[AFQMC] BeCsAs (C2/m, #12): atomization energy per atom = 2.966 eV atom⁻¹